Simulation summary

MgHg2S3 (Cc), -1.2% uniaxial strain along [010]
functional: r2SCAN
volume per atom: 24.8 Å³/atom